DFT results

With transition-state theory on HSE06-D3(BJ)//r2SCAN+rVV10 with a ωB97M-V cluster correction, we obtain for the reaction ZrCl4 → ZrCl3* + Cl* (dissociative adsorption) on bare α-quartz SiO2(0001), closed by siloxane bridges (1.44 nm² cell) (remark: r2SCAN+rVV10 missed its lab check on barriers; may be largely strain) a common logarithm of the reaction rate in s⁻¹ per open site under 1 Torr of reactant gas at 100 °C of -43.8, a common logarithm of the reaction rate in s⁻¹ per open site under 1 Torr of reactant gas at 200 °C of -34.4, a common logarithm of the reaction rate in s⁻¹ per open site under 1 Torr of reactant gas at 300 °C of -28.3, a common logarithm of the reaction rate in s⁻¹ per open site under 1 Torr of reactant gas at 400 °C of -23.9, a log10(k/s⁻¹) from the adsorbed state at 100 °C of -38.7 and a log10(k/s⁻¹) from the adsorbed state at 200 °C of -28.1. Calculations on the reaction Si2Cl6(g) → SiCl3* + SiCl3* (dissociative adsorption) at the two atoms of one dimer (bare Ge and bare Ge) on 2×1-reconstructed Ge(001), otherwise H-terminated (2.56 nm² supercell) with transition-state theory on RPBE//r2SCAN+rVV10 (remark: r2SCAN+rVV10 missed its lab check on barriers; a higher saddle may lie on the way; a lower path may exist; other bonds change too; this method's largest rise lies between other states) yield a common logarithm of the barrier-crossing frequency per free site, in s⁻¹, from the gas at 1 Torr and 300 °C of -14.6, a common logarithm of the barrier-crossing frequency per free site, in s⁻¹, from the gas at 1 Torr and 400 °C of -12.4 and a common logarithm of the barrier-crossing frequency per free site, in s⁻¹, from the gas at 1 Torr and 500 °C of -10.7. With transition-state theory on RPBE//r2SCAN+rVV10, we obtain for the reaction Si3H8(g) + H* → Si2H5* + SiH4(g) (exchange with a surface group; the molecule's Si atom gives one of its own H atoms to the leaving group, and takes the surface's) at a surface Si atom on H/Si(111) (cell area 1.15 nm²) (remark: not checked against measurements) a common logarithm of the reaction rate in s⁻¹ per open site under 1 Torr of reactant gas at 400 °C of -14.4, a common logarithm of the reaction rate in s⁻¹ per open site under 1 Torr of reactant gas at 600 °C of -10.7, a common logarithm of the reaction rate in s⁻¹ per open site under 1 Torr of reactant gas at 800 °C of -8.3 and a common logarithm of the reaction rate in s⁻¹ per open site under 1 Torr of reactant gas at 1000 °C of -6.7. Calculations on the reaction CoCp(CO)2 → Co(C5H5)(CO)* + CO (neutral ligand's displacement) on (0001) surface of β-Si3N4 covered by 6.0 NH2 and 6.0 NH per nm² (1.50 nm² supercell) with transition-state theory on RPBE//r2SCAN+rVV10 (remark: not checked against measurements; a spin crossing wasn't calculated; its electronic state is in doubt) yield a common logarithm of the barrier-crossing frequency per free site, in s⁻¹, from the gas at 1 Torr and 100 °C of -27.3, a common logarithm of the barrier-crossing frequency per free site, in s⁻¹, from the gas at 1 Torr and 200 °C of -21.5, a common logarithm of the barrier-crossing frequency per free site, in s⁻¹, from the gas at 1 Torr and 300 °C of -17.6 and a common logarithm of the barrier-crossing frequency per free site, in s⁻¹, from the gas at 1 Torr and 400 °C of -14.9. With transition-state theory on RPBE//r2SCAN+rVV10, we obtain for the reaction Ga(CH3)3(g) + H* → Ga(CH3)2* + CH4(g) (exchange with a surface group; the molecule's C atom bonds to the surface group's H atom, and the rest of the molecule stays on the surface) at a surface In atom on InN(0001) with adsorbed H (3/4 ML H, 1.30 nm² supercell) (remark: not checked against measurements; the barrier may be largely the molecule's release from another site) a common logarithm of the barrier-crossing frequency per free site, in s⁻¹, from the gas at 1 Torr and 400 °C of -10.2, a common logarithm of the barrier-crossing frequency per free site, in s⁻¹, from the gas at 1 Torr and 550 °C of -8.4 and a common logarithm of the barrier-crossing frequency per free site, in s⁻¹, from the gas at 1 Torr and 700 °C of -7.1. Calculations on the etch step H2O2(g) → H2O (near the surface, with no covalent bond to it) + O (on its neighbour Si and a further Si), with the surface's Si-Si parted (the first reaction of H2O2 near the Ge-Si back bond of (*Si)2(*SiH)GeH) on Si0.5Ge0.5(100)-(2×1), with one H on each dimer atom (near the site: one Si atom starts bonded to Si at 2.35, Ge at 2.38, Ge at 2.40, Ge at 2.41 Å, 1.22 nm² cell) with transition-state theory on HSE06-D3(BJ)//r2SCAN+rVV10 with a ωB97M-V cluster correction (remark: r2SCAN+rVV10 missed its lab check on barriers; another bond may react more easily; one random arrangement of the alloy) yield a log10 of the gas-surface reaction rate per open site in s⁻¹ at 1 Torr and 25 °C, gas phase as the initial state of -13.4, a log10 of the gas-surface reaction rate per open site in s⁻¹ at 1 Torr and 250 °C, gas phase as the initial state of -6.6, a log10 of the gas-surface reaction rate per open site in s⁻¹ at 1 Torr and 600 °C, gas phase as the initial state of -2.7, a log10(k/s⁻¹) from the adsorbed state at 25 °C of -7.5, a log10(k/s⁻¹) from the adsorbed state at 250 °C of 0.8 and a log10(k/s⁻¹) from the adsorbed state at 600 °C of 5.3. Calculations on the etch step H(g) → H (on its neighbour C), with the surface's C-C parted (the first reaction of H• near the C-C back bond of (*C)2(*CF)CF) on diamond(100)(2×1) with each dimer atom capped by one F (1.01 nm² supercell) with transition-state theory on HSE06-D3(BJ)//r2SCAN+rVV10 (remark: this method missed its lab check on barriers; a higher saddle may lie on the way; another bond may react more easily; semilocal DFT tends to lower or remove radicals' barriers) yield a log10 of the gas-surface reaction rate per open site in s⁻¹ at 1 Torr and 25 °C, gas phase as the initial state of -24.0, a log10 of the gas-surface reaction rate per open site in s⁻¹ at 1 Torr and 250 °C, gas phase as the initial state of -11.7 and a log10 of the gas-surface reaction rate per open site in s⁻¹ at 1 Torr and 600 °C, gas phase as the initial state of -5.2.